DFT results

hydroxylated hexagonal La2O3(0001), with 10.0 OH per nm², O atom (in C5H7O2; bonded to C, and to 2 La of the surface) of reacted acetylacetone (enol) (split into C5H7O2 (on La) and H (on O)), coverage 0.83 per nm²
functional: r²SCAN+rVV10
remark: one of several forms of this termination; the surface is metastable, as it has a lower form; other products may be lower
O-C bond distance: 1.28 Å
shortest adsorbate–surface O–La distance: 2.60 Å
longest O–La(surf) bond length: 2.65 Å
height above the topmost non-hydrogen atom of the adsorbate-free surface: 0.3 Å

Mo(110)-(2×1)-O (θ = 1/2, 3-fold hollow sites), O atom (in C12H10Co2O6; bonded to C; one of 5 alike) of reacted dicobalt hexacarbonyl tert-butylacetylene (rearranged), surface coverage 0.55 nm⁻²
functional: r²SCAN+rVV10
remark: other products may be lower
O-C bond distance: 1.15 Å
height above the topmost non-hydrogen atom of the adsorbate-free surface: 2.2 Å

hydroxylated (1̄11) surface of monoclinic ZrO₂ with 4.5 bridging OH groups per nm², O atom (bonded to C and Hf, and to Zr of the surface) of intact adsorbed Hf(MeCp)2Me(OMe), surface coverage 0.75 nm⁻²
functional: r²SCAN+rVV10
O-C bond distance: 1.42 Å
O-Hf bond distance: 2.22 Å
interatomic distance of the O-Zr bond (adsorbate to substrate): 2.24 Å
height above the topmost non-hydrogen atom of the adsorbate-free surface: 1.1 Å